Task: estimate the GGA-PBEsol result for LiCNS (space group R3m).
Answer: mh* (harmonic average over directions) 1.359 m0, isotropic shear modulus μ (Hill approximation) 4.98 GPa, aggregate Young's modulus Y (VRH) 13.51 GPa, elastic tensor component C11 17.00 GPa and elastic tensor component C12 10.92 GPa

Task: estimate the rVV10 result for ZrTiBr8 (space group P2) (remark: doubtful).
Answer: mh* (harmonic average over directions) 0.963 m0